Computed values

vdW-DF gives Ti4SiC2Sb (11-20) [#187] (thickness t = 7.8 Å) a work function of 3.52 eV.
BEEF-vdW gives HfTe3 [P21/m] a formation energy of -0.58 eV per atom.
HSE06 predicts that a N atom occupying an O lattice site (site 6 of 6) in Sr4Hf3ZrO12 [#2] (substitution level 1/24) has a lattice constant a of 5.765 Å, a lattice constant b of 5.803 Å, a lattice constant c of 8.228 Å, a mean distance from the doped site to its 2 nearest neighbours of 2.156 Å and a change in volume per atom of 0.587 %.
r²SCAN predicts that a neutral Br-on-Hg antisite defect in Ag2HgBr4 [#121] (35 atoms per supercell) has a theoretical widest gap near the Fermi level of 1.597 eV and a theoretical gap between filled and empty levels of 0.072 eV.
r²SCAN gives Zr4N3 (100) [#139] (thickness t = 4.5 Å) a mean distance to the nearest neighbour of 2.248 Å, a distance between the film's outermost nuclei of 2.505 Å and a shortest distance between two atoms of 2.194 Å.
PBEsol+SOC gives RbEuAsS3 [#14] (remark: doubtful) a largest spin moment on one atom of 6.539 μB and a largest orbital moment on one atom, in size of 0.196 μB.
HSE06 gives fcc Al a density of states within about 0.4 eV of the Fermi level of 0.342 states/eV per atom.
r²SCAN+rVV10 predicts that a Sc atom occupying a Mo lattice site (site 3 of 4) in WMo4S8Se2 [#8] (substitution level 1/12) has a theoretical gap between filled and empty levels of 0.000 eV.
r²SCAN-L predicts that a neutral Ru monovacancy (8-fold site) in Sc4Ru3Ga [#166] (32 atoms per supercell) has a density of states within about 0.4 eV of the Fermi level of 0.534 states/eV per atom.
r²SCAN+rVV10 gives CoSn4 (100) [#125] (thickness t = 12.4 Å) (remark: doubtful: it includes the strain energy of another functional's geometry) a surface energy of 1.03 J/m².
PET-OMat-S (machine-learned potential) predicts that Sc4PdCu2Ga [#166] has a volume of 18.0 Å³ per atom.
PBEsol gives MnAl [#123] a volume of 12.7 Å³ per atom.